Computed values

alpha-quartz SiO$_2$ (P3$_2$21), C$_{Si}$–Li$_{i}$ pair, lowest formation energy configuration for each q by r²SCAN (remark: not checked against measurements) → relaxation volume in charge state 0 2.1 Å³
w-AlN, Be$_{Al}$–Hf$_{Al}$ pair, lowest formation energy configuration for each q by DD-r²SCAN (remark: not checked against measurements) → relaxation volume in charge state 0 3.2 Å³, slope of the defect formation energy versus biaxial strain in the (001) plane (tensile positive) for charge state 0 -151 meV/%, strain derivative of the defect formation energy for uniaxial stress along [100] (tensile strain positive), charge state 0, minimum over defect orientations -55 meV/%, dE_f/dε for uniaxial stress ∥ [100] (ε > 0 in tension, q = 0, max. over orientations) -51 meV/%
rutile SnO$_2$ (P4$_2$/mnm), Ga$_{Sn}$–Ta$_{Sn}$ pair, lowest formation energy configuration for each q by HSEsol (remark: not checked against measurements) → V$_{rel}$ (q = +1, E$_F$ = VBM) -5.3 Å³, relaxation volume in charge state +1 with the Fermi level at the conduction band minimum 3.2 Å³
MgO (Fm-3m), S on O's site next to a vacancy of O, in the lowest form on its migration path by r²SCAN (remark: not checked against measurements) → V$_{rel}$ (q = +2, E$_F$ = VBM) 22.8 Å³, relaxation volume in charge state +2 with the Fermi level at the conduction band minimum 42.4 Å³
zinc-blende GaP, Cd$_{Ga}$–Mg$_{Ga}$ pair, lowest formation energy configuration for each q by r²SCAN (remark: not checked against measurements) → relaxation volume in charge state 0 16.0 Å³, biaxial strain coefficient of the defect formation energy ((001) plane, tensile positive), lowest value over all orientations, charge state 0 -132 meV/%, biaxial strain coefficient of the defect formation energy ((001) plane, tensile positive), highest value over all orientations, charge state 0 -38 meV/%, strain derivative of the defect formation energy for uniaxial stress along [110] (tensile strain positive), charge state 0, minimum over defect orientations -94 meV/%, dE_f/dε for uniaxial stress ∥ [110] (ε > 0 in tension, q = 0, max. over orientations) 57 meV/%
monoclinic HfO$_2$, C$_{O}$–Lu$_{Hf}$ pair, lowest formation energy configuration for each q by r²SCAN (remark: not checked against measurements) → relaxation volume in charge state 0 7.7 Å³
α-Al2O3 (R-3c), La on Al's site next to a vacancy of O, in its lowest form at each charge by DD-r²SCAN (remark: not checked against measurements) → V$_{rel}$ (q = +1, E$_F$ = VBM) 13.9 Å³, relaxation volume in charge state +1 with the Fermi level at the conduction band minimum 21.9 Å³
ZnTe (F$\bar{4}$3m), Vac$_{Te}$–H$_{i}$ pair, lowest formation energy configuration for each q by DD-r²SCAN (remark: not checked against measurements) → V$_{rel}$ (q = +1, E$_F$ = VBM) -0.3 Å³, relaxation volume in charge state +1 with the Fermi level at the conduction band minimum 16.6 Å³, (dE_f/dε_∥)_min over orientations, (001) biaxial strain, tension positive, q = +1, E$_F$ = E$_{VBM}$ -26 meV/%, upper bound over defect orientations of the formation energy change per unit tensile biaxial strain in the (001) plane, charge +1, Fermi level at VBM 54 meV/%, rate of change of the formation energy with uniaxial-stress tensile strain along [110], q = +1, Fermi energy at the valence band edge, lowest value over orientations -17 meV/%, strain coefficient of the formation energy (tension positive) for uniaxial loading along [110] with free lateral relaxation, most positive over orientations, charge +1, Fermi level at E$_V$ 70 meV/%
baddeleyite (ZrO$_2$), Ga$_{Zr}$–N$_{O}$ pair, lowest formation energy configuration for each q by DD-r²SCAN (remark: not checked against measurements) → V$_{rel}$ (q = +4, E$_F$ = VBM) 4.7 Å³, relaxation volume in charge state +4 with the Fermi level at the conduction band minimum 5.9 Å³, slope of defect formation energy vs. (001) biaxial tensile strain, charge state +4, Fermi level at VBM -57 meV/%, slope of defect formation energy vs. tensile strain, uniaxial stress along [100], charge +4, Fermi level at the valence band edge 78 meV/%
wurtzite ZnO (P6$_3$mc), Hg$_{Zn}$, lowest formation energy configuration for each q by r²SCAN (remark: not checked against measurements) → relaxation volume in charge state 0 9.4 Å³, slope of the defect formation energy versus biaxial strain in the (001) plane (tensile positive) for charge state 0 -85 meV/%, slope of defect formation energy vs. axial tensile strain, uniaxial stress in the [100] direction, q = 0 -22 meV/%
HfZrO$_4$ (Pc), N$_{O}$–Ti$_{Hf}$ pair, ordered phase of the alloy, minimum-energy defect configuration at each q by HSE06 (remark: not checked against measurements) → V$_{rel}$ (q = -1, E$_F$ = VBM) -1.2 Å³, relaxation volume in charge state -1 with the Fermi level at the conduction band minimum -3.0 Å³, slope of defect formation energy vs. (001) biaxial tensile strain, charge state -1, Fermi level at VBM 37 meV/%, slope of defect formation energy vs. tensile strain, uniaxial stress along [100], charge -1, Fermi level at the valence band edge 19 meV/%
rhombohedral LaAlO$_3$ (R$\bar{3}$c), N$_{O}$–H$_{i}$ pair, lowest formation energy configuration for each q by r²SCAN (remark: rough, as the host's stress is far from linear; the pair may not be bound; not checked against measurements) → V$_{rel}$ (q = -2, E$_F$ = VBM) 9.6 Å³, relaxation volume in charge state -2 with the Fermi level at the conduction band minimum 11.5 Å³, slope of defect formation energy vs. (001) biaxial tensile strain, charge state -2, Fermi level at VBM -103 meV/%, rate of change of the formation energy with uniaxial-stress tensile strain along [100], q = -2, Fermi energy at the valence band edge, lowest value over orientations -117 meV/%, strain coefficient of the formation energy (tension positive) for uniaxial loading along [100] with free lateral relaxation, most positive over orientations, charge -2, Fermi level at E$_V$ 35 meV/%
C-type Sc$_2$O$_3$, La$_{Sc}$–Vac$_{Sc}$ pair, in the lowest-energy configuration along its migration path by GGA-PBEsol (remark: a rival form or path lies close; not checked against measurements) → V$_{rel}$ (q = -3, E$_F$ = VBM) 23.1 Å³, relaxation volume in charge state -3 with the Fermi level at the conduction band minimum 20.2 Å³
4H-SiC (P63mc), C on Si's site next to Sc on Si's site, in its lowest form at each charge by DD-r²SCAN (remark: not checked against measurements) → relaxation volume in charge state 0 4.4 Å³, slope of the defect formation energy versus biaxial strain in the (001) plane (tensile positive) for charge state 0 -223 meV/%, strain derivative of the defect formation energy for uniaxial stress along [100] (tensile strain positive), charge state 0, minimum over defect orientations -140 meV/%, dE_f/dε for uniaxial stress ∥ [100] (ε > 0 in tension, q = 0, max. over orientations) 13 meV/%
hexagonal La$_2$O$_3$, Al$_{La}$–Ge$_{La}$ pair, lowest formation energy configuration for each q by r²SCAN (remark: depends on the cell's size; not checked against measurements) → V$_{rel}$ (q = -3, E$_F$ = VBM) 8.6 Å³, relaxation volume in charge state -3 with the Fermi level at the conduction band minimum 7.7 Å³, slope of defect formation energy vs. (001) biaxial tensile strain, charge state -3, Fermi level at VBM -167 meV/%, rate of change of the formation energy with uniaxial-stress tensile strain along [100], q = -3, Fermi energy at the valence band edge, lowest value over orientations -97 meV/%, strain coefficient of the formation energy (tension positive) for uniaxial loading along [100] with free lateral relaxation, most positive over orientations, charge -3, Fermi level at E$_V$ 2 meV/%
zinc-blende InP (F-43m), Cd on In's site, in its lowest form at each charge by DD-r²SCAN → V$_{rel}$ (q = -1, E$_F$ = VBM) -0.5 Å³, relaxation volume in charge state -1 with the Fermi level at the conduction band minimum -14.5 Å³, slope of defect formation energy vs. (001) biaxial tensile strain, charge state -1, Fermi level at VBM 2 meV/%, slope of defect formation energy vs. tensile strain, uniaxial stress along [110], charge -1, Fermi level at the valence band edge 1 meV/%
fcc Au, Ta$_{Au}$–Vac$_{Au}$ pair, in the lowest-energy configuration along its migration path by r²SCAN (remark: the same calculation in PBEsol missed its lab check) → relaxation volume -7.4 Å³
α-quartz GeO$_2$, F$_{O}$–F$_{O}$ pair, lowest formation energy configuration for each q by r²SCAN (remark: the pair may not be bound; not checked against measurements) → V$_{rel}$ (q = -2, E$_F$ = VBM) 3.1 Å³, relaxation volume in charge state -2 with the Fermi level at the conduction band minimum -10.3 Å³, slope of defect formation energy vs. (001) biaxial tensile strain, charge state -2, Fermi level at VBM -77 meV/%, rate of change of the formation energy with uniaxial-stress tensile strain along [100], q = -2, Fermi energy at the valence band edge, lowest value over orientations -33 meV/%, strain coefficient of the formation energy (tension positive) for uniaxial loading along [100] with free lateral relaxation, most positive over orientations, charge -2, Fermi level at E$_V$ -20 meV/%
B3 AlAs, Be$_{Al}$–Be$_{Al}$ pair, lowest formation energy configuration for each q by DD-r²SCAN (remark: not checked against measurements) → relaxation volume in charge state 0 -12.4 Å³, biaxial strain coefficient of the defect formation energy ((001) plane, tensile positive), lowest value over all orientations, charge state 0 15 meV/%, biaxial strain coefficient of the defect formation energy ((001) plane, tensile positive), highest value over all orientations, charge state 0 160 meV/%, strain derivative of the defect formation energy for uniaxial stress along [110] (tensile strain positive), charge state 0, minimum over defect orientations -22 meV/%, dE_f/dε for uniaxial stress ∥ [110] (ε > 0 in tension, q = 0, max. over orientations) 121 meV/%
MoN (Pnma), B$_{i}$, another low-lying site, B displaces N and occupies its site, adjacent to 6 Mo (host N off the lattice sites), 0.07 Å from the nearest ideal N site by r²SCAN (remark: rough, from a coarse k-mesh) → relaxation volume 12.4 Å³
wurtzite GaN, Sc$_{Ga}$–Vac$_{N}$ pair, lowest formation energy configuration for each q by DD-r²SCAN (remark: the spin is unsure; not checked against measurements) → V$_{rel}$ (q = -1, E$_F$ = VBM) 3.5 Å³, relaxation volume in charge state -1 with the Fermi level at the conduction band minimum -2.5 Å³, slope of defect formation energy vs. (001) biaxial tensile strain, charge state -1, Fermi level at VBM -23 meV/%, rate of change of the formation energy with uniaxial-stress tensile strain along [100], q = -1, Fermi energy at the valence band edge, lowest value over orientations -40 meV/%, strain coefficient of the formation energy (tension positive) for uniaxial loading along [100] with free lateral relaxation, most positive over orientations, charge -1, Fermi level at E$_V$ 8 meV/%
Si2N2O (Cmc21), Al on Si's site next to F on O's site, in its lowest form at each charge by DD-r²SCAN (remark: not checked against measurements) → relaxation volume in charge state 0 6.5 Å³, slope of the defect formation energy versus biaxial strain in the (001) plane (tensile positive) for charge state 0 -76 meV/%, slope of defect formation energy vs. axial tensile strain, uniaxial stress in the [100] direction, q = 0 1 meV/%
TiSi$_2$ (Cmcm), diffusion of interstitial S, kick-out of Si by S, highest saddle for diffusion within the (010) plane, S coordinated by 3 Si + 1 Ti, host Si relaxed off lattice sites by r²SCAN (remark: rough, from a coarse k-mesh) → relaxation volume 27.3 Å³
cubic Y2O3 (Ia-3), Al on Y's site next to a vacancy of O, in its lowest form at each charge by DD-r²SCAN (remark: not checked against measurements) → V$_{rel}$ (q = +2, E$_F$ = VBM) -12.4 Å³, relaxation volume in charge state +2 with the Fermi level at the conduction band minimum -3.1 Å³, (dE_f/dε_∥)_min over orientations, (001) biaxial strain, tension positive, q = +2, E$_F$ = E$_{VBM}$ 116 meV/%, upper bound over defect orientations of the formation energy change per unit tensile biaxial strain in the (001) plane, charge +2, Fermi level at VBM 127 meV/%, rate of change of the formation energy with uniaxial-stress tensile strain along [110], q = +2, Fermi energy at the valence band edge, lowest value over orientations 6 meV/%, strain coefficient of the formation energy (tension positive) for uniaxial loading along [110] with free lateral relaxation, most positive over orientations, charge +2, Fermi level at E$_V$ 97 meV/%
diamond (C), N$_{C}$–Sn$_{C}$ pair, lowest formation energy configuration for each q by DD-r²SCAN → V$_{rel}$ (q = -1, E$_F$ = VBM) 18.5 Å³, relaxation volume in charge state -1 with the Fermi level at the conduction band minimum 17.6 Å³, (dE_f/dε_∥)_min over orientations, (001) biaxial strain, tension positive, q = -1, E$_F$ = E$_{VBM}$ -1121 meV/%, upper bound over defect orientations of the formation energy change per unit tensile biaxial strain in the (001) plane, charge -1, Fermi level at VBM -654 meV/%, rate of change of the formation energy with uniaxial-stress tensile strain along [110], q = -1, Fermi energy at the valence band edge, lowest value over orientations -661 meV/%, strain coefficient of the formation energy (tension positive) for uniaxial loading along [110] with free lateral relaxation, most positive over orientations, charge -1, Fermi level at E$_V$ -240 meV/%
wurtzite BeO, Ag$_{i}$, in the lowest-energy configuration along its migration path by r²SCAN (remark: a rival form or path lies close; not checked against measurements) → relaxation volume in charge state 0 24.7 Å³
IrSi (Pnma), diffusion of interstitial Br, ground state Br on an Si site with that Si atom ejected, highest saddle for diffusion in the (001) plane, Br coordinated by 3 Ir and 3 Si, host Si relaxed off lattice sites by r²SCAN (remark: rough, from a coarse k-mesh) → relaxation volume 28.5 Å³
diamond cubic Si, Au$_{Si}$–Te$_{Si}$ pair, lowest formation energy configuration for each q by r²SCAN → relaxation volume in charge state 0 16.5 Å³, biaxial strain coefficient of the defect formation energy ((001) plane, tensile positive), lowest value over all orientations, charge state 0 -166 meV/%, biaxial strain coefficient of the defect formation energy ((001) plane, tensile positive), highest value over all orientations, charge state 0 -106 meV/%, strain derivative of the defect formation energy for uniaxial stress along [110] (tensile strain positive), charge state 0, minimum over defect orientations -103 meV/%, dE_f/dε for uniaxial stress ∥ [110] (ε > 0 in tension, q = 0, max. over orientations) -25 meV/%
Nb$_3$Al (Pm$\bar{3}$n), reconfigured defect derived from N substituting for Al by r²SCAN (remark: the lattice has imaginary phonons in one or more functionals; a host atom left its site as it relaxed; probably only metastable against splitting into two defects) → ΔV$_{rel}$, 216-site supercell -0.6 Å³, shortest defect–Nb distance 2.01 Å, Δr(N) from the original site center 1.09 Å, Q$_{Bader}$(N), defect atom -1.64 e
bixbyite In$_2$O$_3$ (Ia$\bar{3}$), Mo$_{In}$–N$_{O}$ pair, lowest formation energy configuration for each q by HSE06 (remark: not checked against measurements) → V$_{rel}$ (q = +1, E$_F$ = VBM) -3.8 Å³, relaxation volume in charge state +1 with the Fermi level at the conduction band minimum 2.1 Å³
TaN (P$\bar{6}$m2), Br bound to the Ta vacancy, Br coordination: 6 N + 7 Ta by r²SCAN (remark: rough, from a coarse k-mesh) → relaxation volume 5.8 Å³
RuO$_2$ (P4$_2$/mnm), diffusion of interstitial Cl, equilibrium configuration Cl replacing O (host O ejected), highest transition state on the [001] path, 5 O and 3 Ru nearest neighbours, O sublattice displaced off ideal sites by r²SCAN (remark: run without spin, though r2SCAN would give the crystal moments; rough, from a coarse k-mesh) → relaxation volume 9.6 Å³